At the rev-vdW-DF2 level, manganese disulphide (space group #164) (+3.6% biaxial strain in the (0001) plane, other dimensions held) shows an avg. NN distance r<sub>NN</sub> of 2.354 angstrom, a d<sub>min</sub>(S–first shell) of 2.354 angstrom and a maximum first-shell bond length around sulfur of 2.354 angstrom. At the r²SCAN+rVV10 level, TiSn<sub>2</sub>S<sub>4</sub>Se<sub>2</sub> (space group #12) (on the lattice of ZrSn2S4Se2) shows an avg. NN distance r<sub>NN</sub> of 2.555 angstrom and an average distance from the Ti site to its 6 nearest neighbors of 2.562 angstrom. According to DFT-r2SCAN, InGaPSb (space group #17) (on the lattice of InAlPSb) has an avg. NN distance r<sub>NN</sub> of 2.532 angstrom and an average distance from the Ga site to its 4 nearest neighbors of 2.543 angstrom. According to DFT-PBEsol, FeCoPd<sub>4</sub>Ni<sub>5</sub> (space group #8) (+3% biaxial strain in the (001) plane, other dimensions held) has an avg. NN distance r<sub>NN</sub> of 2.507 angstrom, a d<sub>min</sub>(Co–first shell) of 2.478 angstrom and a maximum first-shell bond length around cobalt of 2.700 angstrom. According to DFT-r2SCAN, Pb4 S1 Se1 Te2 (space group Imma) (shear strain of +1.5% between the [010] and [001] directions) has an avg. NN distance r<sub>NN</sub> of 3.097 angstrom, a d<sub>min</sub>(S–first shell) of 3.040 angstrom and a maximum first-shell bond length around sulfur of 3.050 angstrom. According to DFT-r2SCAN, Co<sub>2</sub>NiPt<sub>2</sub> (space group #160) (on the lattice of Co2NiAl2) has an avg. NN distance r<sub>NN</sub> of 2.398 angstrom and an average distance from the Pt site to its 14 nearest neighbors of 2.640 angstrom. At the HSE06+D3 level, C<sub>14</sub>H<sub>24</sub>Sn<sub>2</sub> (space group #12) (on the lattice of C14H24Ge2) shows an avg. NN distance r<sub>NN</sub> of 1.143 angstrom and an average distance from the Sn site to its 4 nearest neighbors of 2.117 angstrom. At the DFT-HSE06 level, RbCuF<sub>6</sub> (space group #166) (on the lattice of RbAgF6) shows an avg. NN distance r<sub>NN</sub> of 1.935 angstrom and an average distance from the Cu site to its 6 nearest neighbors of 1.765 angstrom. At the DFT-r2SCAN level, Ag<sub>7</sub>Al (space group #69) (+4.5% shear strain between [010] and [100]) shows an avg. NN distance r<sub>NN</sub> of 2.819 angstrom, a d<sub>min</sub>(Al–first shell) of 2.811 angstrom and a maximum first-shell bond length around aluminum of 2.926 angstrom. At the DFT-PBEsol level, Eu<sub>3</sub>HgSTe<sub>3</sub> (space group #160) (+3% biaxial strain in the (11-20) plane, other dimensions held) shows an avg. NN distance r<sub>NN</sub> of 3.079 angstrom, a d<sub>min</sub>(Hg–first shell) of 3.076 angstrom and a maximum first-shell bond length around mercury of 3.272 angstrom. At the DFT-PBEsol level, ReNiSn (space group #216) (on the lattice of MnNiSn) shows an avg. NN distance r<sub>NN</sub> of 2.506 angstrom and an average distance from the Re site to its 4 nearest neighbors of 2.506 angstrom. According to DFT-HSE06, Mg2YSbO6 (space group R3) (on the lattice of Mg2YBiO6) has an avg. NN distance r<sub>NN</sub> of 2.043 angstrom and an average distance from the Sb site to its 6 nearest neighbors of 2.012 angstrom. According to DFT-r2SCAN, Pb<sub>2</sub>Sn<sub>2</sub>MgSe<sub>5</sub> (space group #160) (on the lattice of Pb2Sn2MgS5) has an avg. NN distance r<sub>NN</sub> of 2.848 angstrom and an average distance from the Se site to its 6 nearest neighbors of 2.889 angstrom. At the DFT-HSE06 level, strontium monoxide (space group #194) (+2% biaxial strain in the (11-20) plane, other dimensions held) shows an avg. NN distance r<sub>NN</sub> of 2.597 angstrom, a d<sub>min</sub>(Sr–first shell) of 2.597 angstrom and a maximum first-shell bond length around strontium of 2.627 angstrom. At the DFT-HSE06 level, Ca3ScNSb2 (space group Immm) (+1% uniaxial strain along [010], other dimensions held) shows an avg. NN distance r<sub>NN</sub> of 2.616 angstrom, a d<sub>min</sub>(Ca–first shell) of 2.382 angstrom and a maximum first-shell bond length around calcium of 2.574 angstrom. According to DFT-PBEsol, lanthanum fluoroselenide (space group #194) (+2% biaxial strain in the (0001) plane, other dimensions held) has an avg. NN distance r<sub>NN</sub> of 2.703 angstrom, a d<sub>min</sub>(La–first shell) of 2.459 angstrom and a maximum first-shell bond length around lanthanum of 2.459 angstrom. At the DFT-r2SCAN level, Ti<sub>3</sub>VRu<sub>2</sub>Si<sub>4</sub> (space group #38) (+3% uniaxial strain along [010], other dimensions held) shows an avg. NN distance r<sub>NN</sub> of 2.463 angstrom, a d<sub>min</sub>(V–first shell) of 2.515 angstrom and a maximum first-shell bond length around vanadium of 3.300 angstrom. At the DFT-HSE06 level, Y<sub>6</sub>WO<sub>12</sub> (space group #148) (+2% uniaxial strain along [0001], other dimensions held) shows an avg. NN distance r<sub>NN</sub> of 2.095 angstrom, a d<sub>min</sub>(Y–first shell) of 2.187 angstrom and a maximum first-shell bond length around yttrium of 2.707 angstrom. According to DFT-r2SCAN, SnSi7 (space group P-4m2) (on the lattice of GeSi7) has an avg. NN distance r<sub>NN</sub> of 2.345 angstrom and an average distance from the Sn site to its 4 nearest neighbors of 2.493 angstrom. According to DFT-PBEsol, Fe4Ir8In3Ga (space group Pm-3m) (on the lattice of Fe4Co8In3Ga) has an avg. NN distance r<sub>NN</sub> of 2.488 angstrom and an average distance from the Ir site to its 14 nearest neighbors of 2.686 angstrom. At the DFT-r2SCAN level, Al<sub>5</sub>S<sub>6</sub> (space group #12) (on the lattice of Sc5S6) shows an avg. NN distance r<sub>NN</sub> of 2.465 angstrom and an average distance from the Al site to its 6 nearest neighbors of 2.573 angstrom. At the DFT-HSE06 level, BaSiOSe<sub>2</sub> (space group #19) (on the lattice of SrSiOSe2) shows an avg. NN distance r<sub>NN</sub> of 2.086 angstrom and a first-shell ⟨d⟩ at the Ba site of 2.683 angstrom. According to DFT-HSE06, CdNiO<sub>2</sub> (space group #47) (on the lattice of MgNiO2) has an avg. NN distance r<sub>NN</sub> of 2.088 angstrom and an average distance from the Cd site to its 6 nearest neighbors of 2.091 angstrom. At the DFT-PBEsol level, CoPt<sub>3</sub> (space group #12) (spins up-up-down) shows an avg. NN distance r<sub>NN</sub> of 2.665 angstrom. According to DFT-r2SCAN, TiMnO<sub>4</sub> (space group #14) (+2% biaxial strain in the (001) plane, other dimensions held) has an avg. NN distance r<sub>NN</sub> of 1.910 angstrom, a d<sub>min</sub>(Mn–first shell) of 1.896 angstrom and a maximum first-shell bond length around manganese of 1.953 angstrom. According to r²SCAN+D3(BJ), Nb<sub>2</sub>Sn<sub>3</sub>Se<sub>10</sub> (space group #12) (on the lattice of Nb2Sn3S10) has an avg. NN distance r<sub>NN</sub> of 2.589 angstrom and a first-shell ⟨d⟩ at the Se site of 2.630 angstrom. According to DFT-r2SCAN, Ba<sub>3</sub>TiAl<sub>2</sub>O<sub>9</sub> (space group #164) (on the lattice of Sr3TiAl2O9) has an avg. NN distance r<sub>NN</sub> of 2.067 angstrom and an average distance from the Ba site to its 12 nearest neighbors of 2.713 angstrom. At the DFT-r2SCAN level, Zr<sub>2</sub>AgNi<sub>3</sub>In<sub>2</sub> (space group #115) (+3% uniaxial strain along [001], other dimensions held) shows an avg. NN distance r<sub>NN</sub> of 2.760 angstrom, a d<sub>min</sub>(Ni–first shell) of 2.718 angstrom and a maximum first-shell bond length around nickel of 3.353 angstrom. According to DFT-HSE06, sodium hexafluorotantalate (space group #225) (+3% biaxial strain in the (111) plane, other dimensions held) has an avg. NN distance r<sub>NN</sub> of 1.969 angstrom, a d<sub>min</sub>(Ta–first shell) of 1.910 angstrom and a maximum first-shell bond length around tantalum of 1.910 angstrom. According to DFT-r2SCAN, In<sub>3</sub>Al<sub>2</sub>P<sub>5</sub> (space group #12) (+2.4% biaxial strain in the (001) plane, other dimensions held) has an avg. NN distance r<sub>NN</sub> of 2.630 angstrom, a d<sub>min</sub>(Al–first shell) of 2.563 angstrom and a maximum first-shell bond length around aluminum of 2.649 angstrom. At the DFT-PBEsol level, BaSr3Sc2O6 (space group C2) (on the lattice of BaSr3La2O6) shows an avg. NN distance r<sub>NN</sub> of 2.232 angstrom and an average distance from the Sc site to its 6 nearest neighbors of 2.454 angstrom. According to DFT-r2SCAN, Nb6Fe7 (space group R-3m) (on the lattice of Nb6V7) has an avg. NN distance r<sub>NN</sub> of 2.640 angstrom and a first-shell ⟨d⟩ at the Fe site of 2.741 angstrom.